Simulation summary

[r2SCAN+rVV10] GaN(10-10) surface with one NH2 on every surface Ga atom and one H on every surface N atom, etch step *Ga + *NH + HF(g) + H2O(g) → *Ga-F + *NH-H + H2O(g) (HF splitting its H-F bond over Ga and NH, with H2O as the proton's relay), 0.99 nm² cell: Ga-F distance at the transition state (a bond that the reaction forms) = 2.60 Å, O-H distance at the transition state (a bond that the reaction forms) = 1.01 Å, N-H distance at the transition state (a bond that the reaction forms) = 1.06 Å, fluorine–hydrogen separation in the transition state for the bond that breaks = 1.57 Å, oxygen–hydrogen separation in the transition state for the bond that breaks = 1.79 Å